Q: What does PBEsol give for Y2N [R-3m]?
A: The lowest q = 0 optical phonon frequency ν_opt (minus sign if imaginary) is 138.9 1/cm, the basal-plane ρ_e-ph at room temperature is 29.61 μΩ cm, the c-axis ρ_e-ph at room temperature is 99.48 μΩ cm, the EPC constant λ is 0.386 and the electronic mean free path at room temperature is 4.358 nm.

Q: What does LDA give for K2AcAlSe4 [P2/m]?
A: The calculated VBM–CBM gap is 0.56 eV.

Task: estimate the HSE06 result for CsAcS2 [P6_3/mmc].
Answer: calculated VBM–CBM gap 3.70 eV

Task: estimate the WC result for TiW2CN2 [P3m1].
Answer: electronic density of states near the Fermi level (within about 0.2 eV) 0.380 states/eV per atom

Q: What does HSE06 give for InSbSe2 [P4/mmm]?
A: The average volume per atom is 25.6 Å³ per atom.

Q: What does PBEsol give for Ba3CaTe4 [Cmmm] ((001)-plane biaxial strain: +1%)?
A: The lowest q = 0 optical phonon frequency ν_opt (minus sign if imaginary) is 42.04 1/cm, the average electronic part of the relative permittivity is 6.416 and the long-wavelength index of refraction (isotropic average) is 2.533.

Task: estimate the HSE06+BSE result for Cs2AlH5 [P4/mmm].
Answer: binding energy E_b of the lowest-energy direct exciton 0.912 eV and refractive index at λ = 589 nm from the Bethe–Salpeter equation 2.016

Task: estimate the HLE17 result for MgCuN [P42/mmc].
Answer: electron effective mass m* 0.24 mₑ